formula & symmetry & system & theory & remark & result & experiment \\
\hline
trigonal Hf$_6$In$_2$N & P-3m1, No. 164 & (20-21) facet & DFT (r2SCAN) & - & surface energy 1.76 J/m2 & - \\
RhAuBi4 & P21/c & - & r2SCAN+rVV10 & - & ratio of the second-greatest to the greatest of the three principal plasma energies 0.96; share of sunlight that a flat surface absorbs 33 %; transmittance of daylight through a film 10 nm thick 15 %; plasmonic quality −ε1/ε2 at 633 nm 0.30; reflectance at 633 nm 67 %; contrast of the reflectance between polarisations at 633 nm 2 points & - \\
O3-type sodium chromium disulfide & - & - & DFT (r2SCAN) & the magnetic order is undecided & largest atomic moment 2.82 μB; magnetisation 0.49 T; lead of parallel spins over the best other order 0.0 meV per magnetic atom & ordered moment = 2.48 μB (for Cr, powder neutron diffraction) \\
AgZnGaS3 & Cm & - & hybrid DFT (HSE06) & - & lattice thermal conductivity in its best direction at 300 K by the Boltzmann equation in HSE06 4.69 W/(m K) & - \\